crystal, case, method, remark, result
"amorphous multicomponent oxide with In, Ga and Zn cations in a mole ratio of 1:2:1", "O atom (bonded to 1 In, 1 Ga and 1 Zn; 3.30 Å from the defect) at interstitial H (charge -1; as a hydroxyl; nearest metals Ga at 2.3 Å, Ga at 2.4 Å, In at 2.5 Å, Ga at 2.6 Å and In at 2.9 Å)", LAK on r²SCAN geometries, "such values missed their lab check; a learned potential made the glass; metals trap two of the electrons, and in HSE06 such forms are almost never as stable as charge +1; includes a lasting rearrangement of the glass", nuclear quadrupole coupling constant C_Q of ¹⁷O 5.26 MHz
amorphous-phase In₂O₃, "O atom (bonded to 3 In; 3.53 Å from the defect) at interstitial H (charge -1; as H on metal; nearest metals In at 1.9 Å, In at 2.0 Å, In at 2.8 Å, In at 3.0 Å and In at 3.3 Å)", HSE06 on r²SCAN geometries, such values missed their lab check; a learned potential made the glass; usually not the lowest form at this charge, nuclear quadrupole coupling constant C_Q of ¹⁷O 5.35 MHz
"amorphous multicomponent oxide with In, Ga and Zn cations in a mole ratio of 2:1:3", "O atom (bonded to 2 In, 1 Ga and 1 Zn at 1.87 to 2.20 Å), defect-free, quenched sample 4", r²SCAN with semicore states, such values missed their lab check; a learned potential made the glass, nuclear quadrupole coupling constant C_Q of ¹⁷O 2.66 MHz
"indium gallium oxide (amorphous, 2 In per 1 Ga)", "O atom (bonded to 3 In and 1 Ga; 3.49 Å from the defect) at an O vacancy holding one H (charge -1; as H on metal; the missing O was bonded to 2 In and 2 Ga; nearest metals In at 1.6 Å, In at 2.0 Å, Ga at 2.2 Å, Ga at 3.0 Å and Ga at 3.3 Å)", HSE06 on r²SCAN geometries, "such values missed their lab check; a learned potential made the glass; it may ionize in a larger cell; metals trap two of the electrons, and in HSE06 such forms are almost never as stable as charge +1; includes a lasting rearrangement of the glass", nuclear quadrupole coupling constant C_Q of ¹⁷O -2.53 MHz
amorphous In-Zn oxide (In:Zn = 5:1), "O atom (bonded to 3 In; 3.73 Å from the defect) at interstitial H (charge -1; as H on metal; nearest metals Zn at 1.7 Å, In at 2.0 Å, Zn at 2.5 Å, Zn at 3.2 Å and In at 3.3 Å)", LAK on r²SCAN geometries, such values missed their lab check; a learned potential made the glass; usually not the lowest form at this charge, nuclear quadrupole coupling constant C_Q of ¹⁷O 3.65 MHz
"amorphous multicomponent oxide with In, Ga and Zn cations in a mole ratio of 2:3:1", "O atom (bonded to 2 In and 2 Ga at 1.86 to 2.29 Å), defect-free, quenched sample 7", r²SCAN with semicore states, such values missed their lab check; a learned potential made the glass, nuclear quadrupole coupling constant C_Q of ¹⁷O 3.44 MHz
"gallium zinc oxide (amorphous, 2 Ga per 1 Zn)", "O atom (bonded to 1 Ga and 2 Zn at 1.83 to 1.95 Å), defect-free, quenched sample 8", r²SCAN with semicore states, such values missed their lab check; a learned potential made the glass, nuclear quadrupole coupling constant C_Q of ¹⁷O 5.19 MHz
"amorphous multicomponent oxide with In, Ga and Zn cations in a mole ratio of 2:1:2", "O atom (neighbours Ga at 1.88 Å (which has 4 O), Zn at 1.92 Å (3 O), In at 2.06 Å (4 O); 2.83 Å from the defect) at an O vacancy (charge +2; the missing O was bonded to 2 In and 1 Zn; nearest metals In at 2.2 Å, In at 2.3 Å, Zn at 2.5 Å, Zn at 2.9 Å and Ga at 3.5 Å)", HSE06 on r²SCAN geometries, such values missed their lab check; a learned potential made the glass, nuclear quadrupole coupling constant C_Q of ¹⁷O 6.36 MHz; electric field gradient asymmetry parameter 0.37